First-principles data

Calculations on lithium at an interstitial site in elemental silicon (Si) (in the q = +1 charge state) with r2SCAN yield an on-site force constant of Li (in any direction) of 4.2 eV/Å².

Calculations on interstitial Li in alpha-Ga2O3 [R-3c] (charge +1) with HSE06 yield an on-site force constant of Li (softest direction) of 3.5 eV/Å², an on-site force constant of Li (intermediate direction) of 3.5 eV/Å² and an on-site force constant of Li (stiffest direction) of 13.5 eV/Å².